Calculated properties

crystal & space group & functional & result \\
\hline
ZrTi3N2 & Amm2 & PET-MAD-S 1.6 (machine-learned potential) & highest Gamma-point phonon wavenumber of the calculated cell 603.4 cm⁻¹; mixing energy relative to Zr₂N and Ti₂N in the Pnnm structure 44.86 meV/atom \\
LiCuInGaTe₄ & I4̄ & HSE06 & highest Gamma-point phonon wavenumber of the calculated cell 353.6 cm⁻¹; mixing energy relative to Cu₂InGaTe₄ and Li₂InGaTe₄ in the I4̄ structure 8.025 meV/atom \\